Computed values

At the DFT-PBEsol level, Mn3Co2 [C2/c] shows a min. optical phonon freq. at Γ (imag. as negative) of 142.4 cm-1.

According to DFT-r2SCAN, MnNaO5P [P-1] (remark: doubtful) has a directional harmonic mean hole mass ⟨1/m_h*⟩⁻¹ of 1.971 m_0.

At the CHGNet 0.3.0 (machine-learned potential) level, Ba3O3S4Ti2 [P6_3] shows a volume per atom of 23.4 A^3/atom.

According to SevenNet-0 (machine-learned potential), C6Ti5V [C2/m] has a formation energy from the elements of -0.84 eV atom⁻¹.

According to PET-MAD-S 1.6 (machine-learned potential), CInNNb [P-6m2] (remark: without LO-TO splitting) has a highest optical phonon frequency at Γ of 720 cm-1.

At the MACE-MPA-0 (machine-learned potential) level, CuPTe3 [P4_2/mnm] ((001) biaxial strain, ε = -0.75%) shows a strain energy of 0.188 meV/atom and a direction-averaged in-plane stress σ_ip (positive for tension) of -0.138 GPa.

According to r2SCAN+rVV10, Pt2S4Se2Zr [P3m1] has an average electron effective mass of 0.54 m_0.

At the DFT-PBEsol level, Y4AsN2Se [P2/m] shows an electronic density of states near the Fermi level (within about 0.2 eV) of 0.255 states/eV per atom, a VRH shear modulus G of 73.88 GPa, a polycrystalline Young's modulus (Hill) of 183.3 GPa, a VRH Poisson's ratio of 0.241, a longitudinal sound velocity v_l (polycrystalline) of 5.978 km s⁻¹ and a shear sound speed (polycrystalline) of 3.492 km s⁻¹.

At the DFT-r2SCAN level, C2GaNb4P [P-6m2] (under 1.5 GPa) shows an electronic density of states near the Fermi level (within about 0.2 eV) of 0.355 states/eV per atom.

According to DFT-r2SCAN, LuCuBi2 [P4/nmm] has a mass per unit volume of 11.42 g cm⁻³, a nearest-neighbor distance averaged over all atoms of 2.961 Å, a lattice parameter a of 4.478 Å, a cell parameter along the c axis of 9.522 Å and an average distance from the Bi site to the atoms in its nearest-neighbour shell of 3.092 Å.

At the DFT-r2SCAN level, Co3Ni5 [Pmm2] shows a computed energy band gap of 0.00 eV.

According to DFT-r2SCAN, ordered Sn0.125Ge0.125Si0.75 [I-4] ((100) biaxial strain, ε = +1.2%) has an average electron effective mass of 0.27 m_0.

At the CAM-B3LYP level, BTe [Fmm2] shows a computed direct band gap of 6.014 eV.

At the DFT-r2SCAN level, Pb4S2SeTe [R3m] (R3m ordered phase, 20% dissimilar pairs) shows a mass per unit volume of 7.800 g cm⁻³ and a nearest-neighbor distance averaged over all atoms of 3.050 Å.

According to DFT-r2SCAN, Cu2InAlSe4 [Aem2] has a R at 589 nm of 25.51 %, a refractive index n (λ = 589 nm) of 2.741, an imaginary part of the refractive index at 589 nm of 0.851, a refractive index n (λ = 193 nm) of 2.422 and an imaginary part of the refractive index at 193 nm of 1.958.

At the DFT-r2SCAN level, KIn3As2Se2 [P-4m2] (remark: doubtful: the cell is unstable against strain in DFT) shows an elastic modulus C11 of 71.64 GPa, an elastic modulus C12 of 12.92 GPa, an elastic modulus C13 of 29.50 GPa, an elastic modulus C33 of 63.71 GPa and an elastic modulus C44 of -20.56 GPa.